Computed values

ZnInAl (No. 99) was studied in PBEsol, where its D(E) averaged from about 0.2 eV below to about 0.2 eV above E_F equals 0.363 states/eV per atom, its stiffness matrix element C11 equals 71.87 GPa, its stiffness matrix element C12 equals 41.97 GPa, its stiffness matrix element C13 equals 50.32 GPa, its stiffness matrix element C33 equals 109.9 GPa and its stiffness matrix element C44 equals -1.82 GPa.